{"compound": "Sn replacing Ga near the interface of an amorphous HfO2 layer on amorphous InGa3Zn2O8", "system": "distance to interface 2 = 0.4 Å, in a-InGa3Zn2O8, O coordination number 4", "method": "HISS", "remark": "one site in one model; the glass itself may hold the carrier; not converged with the cell's size; the same calculation in HSE06 missed its lab check", "defect level (+1/-1) above EV of a-InGa3Zn2O8 [eV]": 3.80}
{"compound": "extra Ga atom at an interstitial site near the amorphous Al2O3/amorphous InGa3Zn2O8 interface", "system": "1.3 Å into the amorphous InGa3Zn2O8 from interface 1, bonded to 4 O at charge +3, bonded to 1 Ga + 3 O at charge +1", "method": "r2SCAN meta-GGA", "remark": "one site in one model; one charge is only metastable; includes a wider rearrangement of the stack; the defect moves or rebonds away from this site; not converged with the cell's size; an unsure charge correction; the same calculation in HSE06 missed its lab check", "defect level (+3/+2) above EV of a-InGa3Zn2O8 [eV]": 3.55, "defect level (+3/+1) above EV of a-InGa3Zn2O8 [eV]": 2.49}